First-principles data

At the PBEsol level, hexagonal nickel(II) sulfide shows a resistivity times mean free path, ρλ (mean over directions) of 10.56 10⁻¹⁶ Ω m², a resistivity times mean free path, ρλ (in the basal plane) of 14.19 10⁻¹⁶ Ω m², a resistivity times mean free path, ρλ (along c) of 6.989 10⁻¹⁶ Ω m², a Poisson's ratio (Hill average) of 0.433, a longitudinal speed of sound in a polycrystal of 5.670 km/s and a transverse speed of sound in a polycrystal of 1.946 km/s.